Computed values

Calculations on Al5PAs3Sb in Imm2, no. 44 (ordered, space group Imm2, 40% unlike pairs) with GFN1-xTB (tight binding) yield an energy relative to the Imm2 order with 20% unlike pairs of 8.859 meV/atom.